Computed values

r2SCAN+rVV10 run on trigonal Ga1 O1 P1 Zn1 in P3 finished: ΔE_f = -1.02 eV/atom
DFT-r2SCAN run on monoclinic lithium silver iron sulfide (LiAgFe2S4) in Pc finished: ΔE_f = -0.70 eV/atom
DFT-r2SCAN run on cubic intermetallic Fe3Sn7 in Im-3m finished: ΔE_f = 0.23 eV/atom
DFT-r2SCAN run on orthorhombic intermetallic Y6Fe3Ni in Amm2 finished: ΔE_f = 0.06 eV/atom
DFT-r2SCAN run on La2ScN3 in Cm finished: ΔE_f = -1.68 eV/atom
DFT-r2SCAN run on cubic hafnium titanium iron antimonide (Hf3Ti4Fe16Sb) in P-43m finished: ΔE_f = -0.22 eV/atom
DFT-r2SCAN run on triclinic Be12 O21 Sb4 in P1 finished: ΔE_f = -2.44 eV/atom
DFT-r2SCAN run on orthorhombic indium oxyfluoride (InOF) in Fddd finished: ΔE_f = -2.30 eV/atom